Calculated properties

| formula | method | remark | segregation energy from its most stable site in bulk Rh (negative if bound) [eV] |
|---|---|---|---|
| grain boundary diffusion of Ti along the Σ5 (310)[001] symmetric tilt grain boundary in fcc Rh | PBEsol | the same calculation in r2SCAN missed its lab check | -0.17 |